## SiCl4 on am-SiO2 with a surface Si-CH3 concentration of 4.1×10¹⁴ cm⁻², molecular adsorption, coverage 0.69 nm⁻²
r2SCAN+rVV10 results
remark: not checked against measurements; one small patch, and a learned potential made the glass; at best metastable, as a reacted form is lower in r2SCAN+rVV10
energy of adsorption, negative when adsorption is favorable: -0.40 eV

## MeOH adsorbed on bare Mo(110), coverage 0.89 per nm², intact
RPBE results
remark: the same calculation in r2SCAN+rVV10 missed its lab check; at best metastable, as a reacted form is lower in r2SCAN+rVV10
energy of adsorption, negative when adsorption is favorable: -0.31 eV

## Ni(PF3)4 adsorbed on the (010) surface of NiSi with mixed Ni/Si termination (lattice parameters b < a < c)
r2SCAN+rVV10//rev-vdW-DF2 results
remark: the same calculation in rev-vdW-DF2 missed its lab check; the surface itself rearranges
Ead (negative = bound): -0.56 eV
formation energy relative to Ni(s), HF(g), PH3(g) and H2(g): -8.79 eV

## bare m-WO3(001) with adsorbed HCl, molecular adsorption, coverage 0.92 nm⁻²
rev-vdW-DF2//r2SCAN+rVV10 results
remark: not checked against measurements
energy of adsorption, negative when adsorption is favorable: -0.54 eV

## tBuNH2 adsorbed on bare α-Al2O3(0001), molecular adsorption, coverage 0.73 nm⁻²
HSE06-D3//r2SCAN+rVV10 results
energy of adsorption, negative when adsorption is favorable: -2.33 eV

## MoOBr3 adsorbed on the (110) facet of tetragonal-phase MoSi2 terminated by molybdenum and silicon
rev-vdW-DF2 results
remark: this method missed its lab check
Ead (negative = bound): -4.98 eV
formation energy relative to Mo(s), HBr(g), H2O(g) and H2(g): -5.66 eV

## H2O2 on amorphous HfO2 with 6.7 OH/nm², molecular adsorption, coverage 0.84 nm⁻²
r2SCAN+rVV10 results
remark: not checked against measurements; one small patch, and a learned potential made the glass
energy of adsorption, negative when adsorption is favorable: -1.34 eV

## adsorbed cyclo[CH2CH2CH2CHCH] on the Al-terminated RuAl(100) surface
optB88-vdW//rev-vdW-DF2 results
remark: the same calculation in rev-vdW-DF2 missed its lab check
Ead (negative = bound): -1.14 eV
formation energy (reference species: CH4(g), H2(g)): 3.66 eV

## BF3 on bare TiN(111) (Ti termination), molecular adsorption, coverage 1.08 nm⁻²
rev-vdW-DF2 results
remark: the same calculation in r2SCAN+rVV10 missed its lab check
energy of adsorption, negative when adsorption is favorable: -1.61 eV

## CH4 on Rh(111)
RPBE//rev-vdW-DF2 results
remark: the same calculation in rev-vdW-DF2 missed its lab check
Ead (negative = bound): 0.11 eV

## atomic Cl adsorbed on the clean InP(110) surface, 0.68/nm² coverage
RPBE-D3//r2SCAN+rVV10 results
remark: the same calculation in r2SCAN+rVV10 missed its lab check
energy of adsorption, negative when adsorption is favorable: -2.31 eV
ΔE_ads relative to ½ Cl2(g): -1.01 eV

## BCl3 on AlN(0001) with 75% of top Al sites capped by NH2 and 25% by NH3, molecular adsorption, coverage 1.00 nm⁻²
HSE06-D3//r2SCAN+rVV10 results
remark: not checked against measurements; the slab has an unscreened polarization field
energy of adsorption, negative when adsorption is favorable: -1.04 eV